{"formula": "CsGaS₂", "sg": "#5", "xc": "HSE06", "theoretical electronic band gap [eV]": 4.14}
{"formula": "ordered Sc₀.₇₅Al₀.₂₅N", "sg": "#221", "xc": "HSE12s", "theoretical electronic band gap [eV]": 1.61}